First-principles data

Task: estimate the TASK on r2SCAN geometries result for ZnSe (F-43m) with Cu on 3.12% of the Zn sites (6.9×10²⁰ cm⁻³) (periodic array of neutral dopants, at the undoped r2SCAN lattice, no spin-orbit coupling) (remark: not checked against measurements; its carriers are neither clearly free nor bound; the valence band edge is ill-defined).
Answer: computed mean energy of the minority-spin Cu d level in the gap (above the valence band edge) 0.120 eV, computed bottom of the minority-spin Cu d level in the gap (above the valence band edge) -0.010 eV, computed top of the minority-spin Cu d level in the gap (above the valence band edge) 0.270 eV, filling of the minority-spin Cu d level in the gap 71 % and share on Cu of the minority-spin Cu d level in the gap 47 %